Calculations on Cl substituting for S in CuAlSTe (I212121) (1 in 8) with HSE06 yield a substitution energy of 1.76 eV.
Calculations on a (010) slab of Ag2Zn2TeO6 (C2/m, no. 12) (thickness t = 4.6 Å) with r2SCAN+D3(BJ) yield a calculated band gap of 1.46 eV.
Calculations on Ca4Mg2As2BiSb (Cm, no. 8) with PBEsol yield a hole mass (harmonic mean over directions) of 0.428 m_e and an energy of mixing from Ca2MgAsSb and Ca2MgAsBi in the Cmc21 structure of 0.682 meV/atom.
Calculations on a neutral Bi-on-Au antisite defect (site 2 of 4) in Au8Cu4Bi (C2/m, no. 12) (supercell size: 26 atoms) with PBEsol yield a density of states within about 0.4 eV of the Fermi level of 0.360 states/eV per atom.